{"formula": "ordered Ba0.5Sr0.5Bi3", "sg": "#225", "xc": "r²SCAN+rVV10", "average volume per atom [Å^3/atom]": 32.5}
{"formula": "BiGeTaO6", "sg": "#149", "xc": "DD-RSH-CAM with spin-orbit coupling", "calculated Eg^dir − Eg (DD-RSH-CAM) [eV]": 0.12}
{"formula": "Rb2NaLiCa4I12", "sg": "C2/m", "xc": "r²SCAN+rVV10", "remark": "with most of the surface rearranged", "Wulff area ratio A_{hkl}/A_total for the dominant form [%]": 61, "equilibrium crystal shape (ECS) flatness": 3.45, "elongation of the Wulff polyhedron": 1.06, "formation energy at a particle size of 5 nm [eV/atom]": -1.656}
{"formula": "La3BiMgO4", "sg": "#107", "xc": "HSE06 with spin-orbit coupling", "difference between the direct and fundamental band gaps (HSE06+SOC) [eV]": 0.02, "SOC-induced band gap narrowing (HSE06) [eV]": 0.53}